Simulation summary

non-crystalline In–Ga–Zn oxide with [In]:[Ga]:[Zn] = 5:1:3, O atom (bonded to 3 In and 1 Zn at 1.96 to 2.28 Å), defect-free quenched configuration #2 by r²SCAN (remark: such values missed their lab check; a learned potential made the glass) => quadrupole coupling C_Q of ¹⁷O -1.43 MHz, field-gradient asymmetry η 0.28
SiClF2 adsorbed on Si-terminated NbSi2(10-12) by optB88-vdW//rev-vdW-DF2 (remark: the same calculation in rev-vdW-DF2 missed its lab check) => formation energy (against HF(g), SiH4(g), HCl(g) and H2(g)) -4.18 eV
H₂O₂-mediated oxidation of the Si–Si bond of SiH(GeH₃)(SiH₃)-SiH₃ (a molecular model of SiGe) in water, multistep oxidation in 1 M etchant with 3 extra explicit solvent waters by r2SCAN-D4/SMD//B3LYP-D4 (remark: this method missed its lab check) => Gibbs energy of the reactant complex relative to the separated reactants (25 °C) 27.8 kJ/mol, Gibbs energy of the first transition state relative to the separated reactants (Si-O forms and 2 H transfers, 25 °C) 89.1 kJ/mol, Gibbs energy of the intermediate relative to the separated reactants (with the bond whole, 25 °C) 88.7 kJ/mol, Gibbs energy of the second transition state relative to the separated reactants (Si-O forms, Si-Si breaks, O-O breaks and H transfer, 25 °C) 88.5 kJ/mol, Gibbs energy of the product complex relative to the separated reactants (25 °C) -437.9 kJ/mol
amorphous InGaZnO4 of low density (4.75 g/cm³), O atom (bonded to 2 In, 1 Ga and 1 Zn; 2.83 Å from the defect) at interstitial H (charge +1; as a hydroxyl; nearest metals Zn at 2.5 Å, In at 2.6 Å, Ga at 2.6 Å, Zn at 2.6 Å and Zn at 2.8 Å) by r²SCAN (remark: not checked against measurements; a learned potential made the glass; includes a lasting rearrangement of the glass; without the cell's charged background, about 0.2 eV higher per unit of positive charge; with the core hole its sign may differ) => initial-state O 1s binding-energy shift (relative to its element's mean in the defect-free film) 0.45 eV, initial-state O 1s binding-energy shift (relative to the same atom without the defect) -0.41 eV
YAG (Y₃Al₅O₁₂) [Ia3̄d, no. 230], Si-on-Y substitution, each chemical potential set to the energy per atom of the pure element by HSE (remark: a hybrid suits this metal reservoir poorly; not checked against measurements) => formation energy with Fermi level in mid gap 5.86 eV, most stable charge with Fermi level in mid gap 1 e, formation energy with Fermi level at valence band top (charge +1) 2.71 eV, formation energy with Fermi level at valence band top (charge -1) 12.01 eV
polar orthorhombic Pca2₁ HfO₂ with La on an Hf site paired with a vacant O site at the 180° domain wall on (010), with tetragonal displacements inverted across the wall and no slip of the polar layers, giving local Pbca order, defect associate of charge +1 occupying (0, 0, 0) and (-0.25, -0.25, 0.25) in reduced coordinates of the nonpolar parent, 3-fold oxygen site, 53 Å² of wall per associate, wall motion taking oxygen across the cation plane by PBEsol on r2SCAN+rVV10 geometries (remark: not checked against measurements; uncorrected for its images' field, which can attract the wall) => barrier for the wall to step through the defect (easier direction) 0.557 eV, barrier for the wall to step through the defect (harder direction) 0.577 eV, highest overall climb for the wall to pass the defect (easier direction) 1.024 eV, highest overall climb for the wall to pass the defect (harder direction) 1.024 eV
amorphous In-Ga-Zn oxide (In:Ga:Zn = 1:3:6), O atom (bonded to 1 In and 3 Zn; 3.54 Å from the defect) at an O vacancy (charge +2; the missing O was bonded to 1 Ga and 3 Zn; nearest metals Zn at 2.1 Å, Ga at 2.3 Å, Zn at 2.5 Å, Zn at 2.6 Å and Zn at 3.1 Å) by HSE06 on r2SCAN geometries (remark: such values missed their lab check; a learned potential made the glass; includes a lasting rearrangement of the glass; the sign means little, as η is near 1) => quadrupole coupling C_Q of ¹⁷O -3.15 MHz
the aqueous cleavage of the Si-Si bond of Si(SiH3)F2-SiH3 (a cluster model of silicon) by HF2⁻, 3 further explicit waters, etchant at 1 mol/L, associative path by ωB97M-V/SMD//B3LYP-D4 (remark: this method missed its lab check; in ωB97M-V/SMD it lies below a neighboring minimum, so is no barrier from that side; the vibrations don't confirm a saddle) => Gibbs energy of the first transition state relative to the separated reactants (Si-F forms, 25 °C) 12.3 kJ/mol
Ti(NH₂)Br on N/Ti-terminated TiN(100) by rev-vdW-DF2 => shortest bond from adsorbate Ti to surface N 1.88 Å, shortest bond from adsorbate Ti to surface Ti 2.89 Å, shortest bond from adsorbate Br to surface Ti 2.86 Å, shortest bond from adsorbate N to surface Ti 2.24 Å, Ti-Br bond length within the adsorbate 2.46 Å, Ti-N bond length within the adsorbate 2.01 Å
Mo(110)-(2×1) with 0.5 ML of O in threefold hollow sites, C atom (in C6H8Ru; bonded to H, 2 C and Ru; one of 4 alike) of reacted (benzene)(1,3-cyclohexadiene)ruthenium (split into C6H8Ru (on Mo and O) and C6H6 (with no bond to the surface)), areal coverage of 0.89 per square nanometer by r2SCAN ΔSCF on r2SCAN+rVV10 geometries (remark: its lab check passed, but had no case like this; other products may be lower) => core-level C 1s binding energy (from the Fermi level, calibrated to one measured line) 284.26 eV
unsupported 4-cation-layer (010) slab cleaved from ferroelectric o-Hf₀.₅Zr₀.₅O₂ (Pca21), polar axis c, Hf and Zr in alternate planes, in-plane lattice relaxed, with areas as cut, bare by r2SCAN+rVV10 (remark: not checked against measurements; the k-mesh can miss a band edge) => electron affinity (from the bulk band edge, mean of both faces) 3.30 eV
Be + Mo system (two neutral atoms in free space), lowest-energy electronic solution found, vs. two non-interacting atoms by scalar-relativistic Hartree-Fock (remark: not checked against measurements) => interaction energy (0.1 Å apart) 11422.9 eV, interaction energy (0.125 Å apart) 7869.2 eV, interaction energy (0.15 Å apart) 5688.2 eV, interaction energy (0.2 Å apart) 3324.6 eV, interaction energy (0.25 Å apart) 2164.1 eV, interaction energy (0.3 Å apart) 1478.8 eV
unsupported 8-cation-layer (101) slab cleaved from ferroelectric o-HfO₂ (Pca21), unpassivated film, in-plane lattice biaxially strained by +3%, c is the polar axis by r2SCAN+rVV10 (remark: the same calculation in HSE06 missed its lab check; it may have no barrier to the lower form; only metastable; the k-mesh can miss a band edge) => ionisation energy (from the bulk band edge, polarization's positive face) 5.85 eV, ionisation energy (from the bulk band edge, polarization's negative face) 7.30 eV
O at an interstitial site in amorphous In-Ga oxide (In:Ga = 1:1 at. ratio), at a site where it rests at charge 0 as a peroxide ion, with O bonded to Ga at 1.89 Å, In at 2.21 Å, and O bonded to In at 2.15 Å, Ga at 2.27 Å, In at 2.37 Å by DD-PBE0 (remark: a learned potential made the glass; not checked against measurements, and a related check on crystals missed; one site in one model) => transition level below conduction band (0/-2) 1.34 eV, transition level above valence band (0/-2) 2.17 eV
gaseous GaClI⁻, anion of: chloroiodogallium by ωB97M-V//ωB97X-D3(BJ) => ground-state spin multiplicity 1
AlCl₃I(ads) → AlCl₃(ads) + I(ads) on Al-terminated γ-TiAl(110) by RPBE//rev-vdW-DF2 (remark: this method puts whole depositions too far uphill) => reaction energy (each species adsorbed separately) -0.50 eV
amorphous InZnO_x (In/Zn = 1/2), O atom (neighbours Zn at 1.97 Å (which has 4 O), Zn at 2.02 Å (4 O), In at 2.17 Å (4 O), In at 2.34 Å (6 O); 2.89 Å from the defect) at an O vacancy (charge +1; the missing O was bonded to 2 In and 2 Zn; nearest metals In at 2.0 Å, Zn at 2.3 Å, Zn at 2.5 Å, In at 2.7 Å and Zn at 3.2 Å) by r²SCAN (remark: a learned potential made the glass; it may ionize in a larger cell; this form is never the stable one in HSE06) => net s spin on the atom (in its PAW sphere) 0.007 electrons, net p spin on the atom (in its PAW sphere) 0.059 electrons
free-standing ZrO₂ slab (parent phase: tetragonal P42/nmc, orientation: (001), cation layers: 6), top and bottom surfaces each with 2 HF added per 26 Å², Miller indices of the 3.6 × 3.6 × 5.2 Å cell by r2SCAN on r2SCAN+rVV10 geometries (remark: not checked against measurements; it may have no barrier to the lower form; only metastable) => surface energy (mean of both faces, relative to the crystal and free HF at 0 K) -0.6 J/m², energy relative to the bulk monoclinic (P21/c) phase and free HF at 0 K -86.8 meV per cation, energy change from the bare film (per HF taken up, negative if favorable) -1.617 eV
[Sr(NH₃)(OH)(H₂O)₅]⁺(aq), spin singlet, pentagonal-bipyramidal coordination by B3LYP-D4/C-PCM with no outer waters => O-H bond length of the most positive H 0.969 Å, zero-point energy 426.7 kJ/mol, coordination number of Sr 7
O3 adsorbed on Rh(211) by detailed balance with unit sticking on r2SCAN+rVV10//rev-vdW-DF2 (remark: the same calculation in rev-vdW-DF2 missed its lab check on binding energies; some starts fell apart, so it may be short-lived; the slab's lower magnetic state isn't used) => log10 of the desorption rate constant in s⁻¹ (200 °C) -19.6, log10 of the desorption rate constant in s⁻¹ (300 °C) -13.5, log10 of the desorption rate constant in s⁻¹ (400 °C) -9.2
Cr + Pd system (two neutral atoms in free space), lowest-energy electronic solution found, vs. two non-interacting atoms by scalar-relativistic Hartree-Fock (remark: not checked against measurements) => interaction energy (2 Å apart) 1.604 eV, interaction energy (2.2 Å apart) 0.627 eV
a-In₂O₃, O atom (neighbours In at 2.07 Å (which has 5 O), In at 2.08 Å (6 O), In at 2.09 Å (5 O)), defect-free quenched configuration #2 by LAK ΔSCF on r2SCAN geometries (remark: not checked against measurements; a learned potential made the glass) => core-level O 1s binding-energy shift (relative to its element's mean in the defect-free film) -0.54 eV
Y-doped wurtzite AlN (25% of cations replaced), dopants in full columns along [0001], Al₃₆Y₁₂N₄₈ cell at zero stress, uniform ferroelectric switching through the h-BN-like structure by DFT-LDA (remark: not checked against measurements) => switching barrier 263.4 meV per formula unit, energy of the reversed state relative to the start, with the dopants left in place 0.0 meV per formula unit
monoclinic As₂Se₃ [P2₁/c, no. 14], P-on-Se substitution, 4e Wyckoff site, 2 As neighbours, mean distance 2.41 Å by r2SCAN+rVV10 with HSE06 band edges (remark: a charge may not be stable; this method missed its lab check) => transition level above valence band (+1/0) 0.85 eV, transition level below conduction band (+1/0) 1.14 eV, transition level above valence band (0/-1) 0.89 eV, transition level below conduction band (0/-1) 1.10 eV